First-principles data

PuOsB4 (space group Cmmm) by PBEsol+SOC (remark: not the ground state) => net magnetic moment μ 0.64 Bohr magnetons per atom
RuRh3 (space group Pm-3m) by MACE-MPA-0 (machine-learned potential) => enthalpy of formation 0.04 eV atom⁻¹